First-principles data

formula, functional, remark, site-to-site standard deviation of the effective correlation energy U [eV]
N_O defect in a-In-Zn-O (In/Zn = 1/2), HISS, "a learned potential made the glass; not checked against measurements, and a related check on crystals missed; a single hole may be bound too weakly", 0.79